orthorhombic Mg₂Pt₃Ga₅ intermetallic (space group Cmc2₁) was studied in r2SCAN meta-GGA, where its average Bader volume per Mg atom equals 6.1 Å3, its average Bader volume per Pt atom equals 26.6 Å3 and its average Bader volume per Ga atom equals 15.4 Å3.